Simulation summary

Q: What does r2SCAN+rVV10 give for XeNO3F (No. 14)?
A: The B/G is 1.94, the longitudinal sound velocity is 2.71 km s⁻¹, the vt is 1.50 km s⁻¹, the vm is 1.67 km s⁻¹, the Debye temp. is 198 K and the minimum lattice thermal conductivity κ_min is 0.50 W m⁻¹ K⁻¹.